Calculated properties

fcc Cu Σ13 (510)[001] symmetric tilt GB with H at the boundary, interstitial, 1.02 solute atoms/nm² by r²SCAN -> shortest H-Cu distance 1.76 Å, Bader charge of the H solute -0.29 e, expansion normal to the boundary, relative to the clean one 0.02 Å